ZrO₂ in the tetragonal P42/nmc phase with 3.12% silicon and 3.12% titanium substitution on the cation sublattice, cell and ions relaxed to zero stress, single Zr₃₀SiTiO₆₄ SQS cell / DFT (r2SCAN) (remark: not checked against measurements) / calculated band gap (counting any defect levels): 3.78 eV
bilayer of GaSe-type GaInSe2 (Se-In-Ga-Se from the bottom) on ZrSe2 in AbC BaaB stacking, sites labeled bottom to top, uppercase for anions and lowercase for cations, strained to the same lattice parameter / rev-vdW-DF2 with spin-orbit coupling (remark: not checked against measurements) / calculated band gap: 0.43 eV
antipolar Pbca-ZrO₂ with 3.12% of the host cations replaced by germanium and 3.12% by cerium, cell and ions relaxed to zero stress, single Zr₃₀GeCeO₆₄ SQS cell / HSE06 on r2SCAN+rVV10 geometries (remark: not checked against measurements) / calculated band gap (counting any defect levels): 4.07 eV
Pb/Ta co-substituted rutile TiO₂ (1 Pb and 2 Ta per 16 f.u., each replacing one Ti), relaxed to zero stress, lowest-energy configuration sampled, SG P1 / DD-PBE0 on r2SCAN+rVV10 geometries (remark: not checked against measurements; the rutile cell can't hold a distortion that may lower it) / calculated band gap: 1.64 eV